DFT results

Within vdW-DF-C09, ordered Cs₀.₇₅Rb₀.₂₅CO (space group Amm2, No. 38) is found to have a mean electron effective mass of 0.56 m_e.

CsTlZn2Sb2 (space group P-3m1) was studied in DFT (LDA), where its mean electron effective mass equals 0.03 m_e.

Within SG4, CsLaTe₂ (space group R3m, No. 160) is found to have a mean electron effective mass of 0.64 m_e.

Al₇P₄SbAs₂ (space group P1, No. 1) was studied in DFT (r2SCAN) (remark: doubtful), where its mean electron effective mass equals 0.32 m_e.

Ga₂S₅ (space group C2/m, No. 12) was studied in rev-vdW-DF2, where its mean electron effective mass equals 0.30 m_e.

ordered LiBSe₀.₅S₁.₅ (space group C2, No. 5) was studied in DFT-PBEsol, where its mean electron effective mass equals 0.41 m_e.

Within HSE12s+SOC, TaWReS₆ (space group Cm, No. 8) is found to have a mean electron effective mass of 0.69 m_e.

Within r²SCAN+rVV10, TiSnPtSe6 (space group P312) (remark: doubtful) is found to have a mean electron effective mass of 1.10 m_e.

GaB₃N₃P (space group P3m1, No. 156) was studied in optPBE-vdW (remark: doubtful), where its mean electron effective mass equals 0.51 m_e.

Within HSE06+D3, a sheet of LiTlCl4 (space group C2/m) (3 layers) is found to have a mean electron effective mass of 0.50 m_e.

Within HSE06+D3(BJ), ScSiSe₃ (space group R3̄, No. 148) is found to have a mean electron effective mass of 0.74 m_e.

Within DFT-PBEsol, ordered K₂Na₀.₂₅Li₀.₇₅P (space group Imm2, No. 44) is found to have a mean electron effective mass of 0.17 m_e.

Within r²SCAN+D3(BJ), AlIn3Ga6P10 (space group P1) (remark: doubtful) is found to have a mean electron effective mass of 0.35 m_e.

Within DFT (r2SCAN), BeAg₂SnS₄ (space group I4̄, No. 82) is found to have a mean electron effective mass of 0.21 m_e.

Within hybrid DFT (HSE06), SnGeSi₄ (space group I4̄m2, No. 119) is found to have a mean electron effective mass of 0.28 m_e.

Within GLLB-SC, a sheet of HgPF6Br (space group P1) (2 layers) is found to have a mean electron effective mass of 0.55 m_e.